GGA-PBEsol gives bulk diffusion of F in fcc Al (remark: the same calculation in r2SCAN missed its lab check) a relative energy of substitutional F, referenced to the most stable F state there of 0.00 eV, an energy difference between the substitutional F–vacancy pair on Al sites and the most stable state of F there of 0.21 eV and a relative energy of interstitial F, referenced to the most stable F state there of 0.15 eV.